First-principles data

Ba1 O6 Ta2 (Pmma, No. 51)
functional: r2SCAN
remark: has imaginary modes
high-frequency relative permittivity: 4.63
index of refraction: 2.15
Δn: 0.215
optical reflectivity at photon energies below E$_g$: 0.134
α$_{el}$: 16.6 Å³ per formula unit
largest ω$_{LO}$ among the polar modes: 922 1/cm

Ag1 P1 Si1 (R3m, No. 160)
functional: HSE06
high-frequency relative permittivity: 10.7
index of refraction: 3.27
Δn: 0.165
optical reflectivity at photon energies below E$_g$: 0.283
α$_{el}$: 11.3 Å³ per formula unit

Ni9 O10 (P$\bar{1}$, No. 2)
functional: r²SCAN+U and HSE06
high-frequency relative permittivity: 5.87
ε$_{ionic}$: 6.20
index of refraction: 2.42
Δn: 0.184
optical reflectivity at photon energies below E$_g$: 0.173
α$_{el}$: 26.4 Å³ per formula unit

As4 Cu6 S12 Zn3 (R3, No. 146)
functional: r2SCAN
high-frequency relative permittivity: 9.63
ε$_{ionic}$: 2.58
index of refraction: 3.10
Δn: 0.040
optical reflectivity at photon energies below E$_g$: 0.263
α$_{el}$: 84.3 Å³ per formula unit

fluorite PuO$_2$
functional: HSE06
high-frequency relative permittivity: 5.36
index of refraction: 2.32
Δn: 0.000
optical reflectivity at photon energies below E$_g$: 0.157
α$_{el}$: 5.58 Å³ per formula unit
experimental value: refractive index = 2.402 (at 589 nm)

coesite (SiO$_2$)
functional: HSE06
high-frequency relative permittivity: 2.49
index of refraction: 1.58
Δn: 0.004
optical reflectivity at photon energies below E$_g$: 0.050
α$_{el}$: 2.72 Å³ per formula unit
experimental value: refractive index = 1.599 (coesite, monoclinic, at 589 nm), size of the birefringence = 0.01 (coesite, single crystal, at 589 nm); SiO2 (α-quartz, P3121): electronic permittivity = 2.4

C4H8BNaO4 (C2/c)
functional: r²SCAN and r²SCAN+rVV10
high-frequency relative permittivity: 2.31
ε$_{ionic}$: 1.03
index of refraction: 1.52
Δn: 0.092
optical reflectivity at photon energies below E$_g$: 0.043
α$_{el}$: 11.2 Å³ per formula unit

As2 Ge1 (Pbam, No. 55)
functional: r²SCAN and r²SCAN+rVV10
high-frequency relative permittivity: 12.4
ε$_{ionic}$: 0.71
index of refraction: 3.53
Δn: 0.321
optical reflectivity at photon energies below E$_g$: 0.311
α$_{el}$: 13.6 Å³ per formula unit

Cu1 F1 O3 Ta1 (P$\bar{1}$, No. 2)
functional: r²SCAN and HSE06
high-frequency relative permittivity: 3.70
ε$_{ionic}$: 6.56
index of refraction: 1.92
Δn: 0.204
optical reflectivity at photon energies below E$_g$: 0.100
α$_{el}$: 8.47 Å³ per formula unit

orthorhombic-I HfO$_2$ (Pbca, No. 61)
functional: HSE06
high-frequency relative permittivity: 4.44
index of refraction: 2.11
Δn: 0.046
optical reflectivity at photon energies below E$_g$: 0.127
α$_{el}$: 4.23 Å³ per formula unit
experimental value: HfO2 (phase not stated): electronic permittivity = 4 (refractive index squared), refractive index = 2.08 (at 600 nm, 298 K)

Al1 N1 (R3m, No. 160)
functional: r2SCAN
high-frequency relative permittivity: 4.25
ε$_{ionic}$: 3.84
index of refraction: 2.06
Δn: 0.018
optical reflectivity at photon energies below E$_g$: 0.120
α$_{el}$: 2.59 Å³ per formula unit
experimental value: Al1 N1 (P63mc): electronic permittivity = 4.6; Al1 N1 (wurtzite, P63mc): refractive index = 2.15 (300 K, infrared)

Ca3 Mn1 O4 (C2/m, No. 12)
functional: r²SCAN+U and HSE06
high-frequency relative permittivity: 3.59
ε$_{ionic}$: 14.9
index of refraction: 1.90
Δn: 0.011
optical reflectivity at photon energies below E$_g$: 0.096
α$_{el}$: 11.5 Å³ per formula unit

VW2Se2S4 (P3m1)
functional: r²SCAN+U+rVV10 and HSE06
high-frequency relative permittivity: 11.7
ε$_{ionic}$: 0.03
index of refraction: 3.42
Δn: 1.648
optical reflectivity at photon energies below E$_g$: 0.300
α$_{el}$: 32.6 Å³ per formula unit

Ba2 O7 Sn2 Sr1 (I4/mmm, No. 139)
functional: r2SCAN
high-frequency relative permittivity: 3.96
ε$_{ionic}$: 20.1
index of refraction: 1.99
Δn: 0.010
optical reflectivity at photon energies below E$_g$: 0.110
α$_{el}$: 21.5 Å³ per formula unit

Se4 Sn1 Zn2 (I$\bar{4}$2m, No. 121)
functional: HSE06
high-frequency relative permittivity: 6.69
index of refraction: 2.59
Δn: 0.040
optical reflectivity at photon energies below E$_g$: 0.196
α$_{el}$: 27.6 Å³ per formula unit

Ca1 Ir1 O6 Si1 (P$\bar{3}$1c, No. 163)
functional: r²SCAN and HSE06
high-frequency relative permittivity: 5.33
ε$_{ionic}$: 8.35
index of refraction: 2.31
Δn: 0.590
optical reflectivity at photon energies below E$_g$: 0.156
α$_{el}$: 14.9 Å³ per formula unit

LiTiSi2O6 (C2/c)
functional: HSE06
high-frequency relative permittivity: 3.04
index of refraction: 1.74
Δn: 0.020
optical reflectivity at photon energies below E$_g$: 0.073
α$_{el}$: 10.3 Å³ per formula unit

Cd1 Hg1 O2 (C2/m, No. 12)
functional: HSE06
high-frequency relative permittivity: 4.62
index of refraction: 2.15
Δn: 0.340
optical reflectivity at photon energies below E$_g$: 0.133
α$_{el}$: 8.46 Å³ per formula unit

Al2 Ca1 Ge1 O6 (C2/c, No. 15)
functional: r2SCAN
remark: has imaginary modes
high-frequency relative permittivity: 2.89
index of refraction: 1.70
Δn: 0.052
optical reflectivity at photon energies below E$_g$: 0.067
α$_{el}$: 11.3 Å³ per formula unit
largest ω$_{LO}$ among the polar modes: 928 1/cm

Pb1 S1 (I4/mmm, No. 139)
functional: HSE06
high-frequency relative permittivity: 9.58
index of refraction: 3.09
Δn: 0.802
optical reflectivity at photon energies below E$_g$: 0.262
α$_{el}$: 10.1 Å³ per formula unit
experimental value: Pb1 S1 (Fm-3m): electronic permittivity = 17.9 (298 K), refractive index = 3.9 (at 589 nm)

Ge1 O16 Si7 (P3$_1$21, No. 152)
functional: r2SCAN
high-frequency relative permittivity: 2.44
ε$_{ionic}$: 2.20
index of refraction: 1.56
Δn: 0.009
optical reflectivity at photon energies below E$_g$: 0.048
α$_{el}$: 23.7 Å³ per formula unit

Cu3 Ga3 Se8 Si1 (P$\bar{4}$, No. 81)
functional: HSE06
high-frequency relative permittivity: 7.28
index of refraction: 2.70
Δn: 0.014
optical reflectivity at photon energies below E$_g$: 0.211
α$_{el}$: 54.4 Å³ per formula unit

zinc-blende BP (F-43m)
functional: HSE06
high-frequency relative permittivity: 8.35
index of refraction: 2.89
Δn: 0.000
optical reflectivity at photon energies below E$_g$: 0.236
α$_{el}$: 3.96 Å³ per formula unit
experimental value: electronic permittivity = 8.2 (zinc-blende), refractive index = 3.1 (at 589 nm)

Al2 Se2 Sr1 Te2 (Cccm, No. 66)
functional: HSE06
high-frequency relative permittivity: 5.63
index of refraction: 2.37
Δn: 0.304
optical reflectivity at photon energies below E$_g$: 0.166
α$_{el}$: 30.5 Å³ per formula unit